DFT results

| crystal | space group | case | method | result |
|---|---|---|---|---|
| AlGaNP | Pm, monoclinic | shear strain of +1.5% between the [001] and [100] directions | r²SCAN | ΔE vs. the undeformed cell 0.627 meV atom⁻¹; shear stress 0.867 GPa |
| PbSi$_4$CGe$_4$ | Imm2, orthorhombic | +1% biaxial strain parallel to (001) | PET-MAD-S 1.6 (machine-learned potential) | ΔE vs. the undeformed cell 1.625 meV atom⁻¹; half-trace of the in-plane stress tensor (compression negative) 1.252 GPa |
| sulfur (S) | P3$_1$21, trigonal | +2.4% biaxial strain parallel to (11$\bar{2}$0) | PBE+D3(BJ) | ΔE vs. the undeformed cell 5.687 meV atom⁻¹; half-trace of the in-plane stress tensor (compression negative) 1.621 GPa |
| ordered In$_{0.5}$Ga$_{0.5}$P | Pmn2$_1$, orthorhombic | under biaxial strain of -2.25% in the (001) plane, other dimensions fixed | GFN1-xTB (tight binding) | ΔE vs. the undeformed cell 12.89 meV atom⁻¹; half-trace of the in-plane stress tensor (compression negative) -4.020 GPa |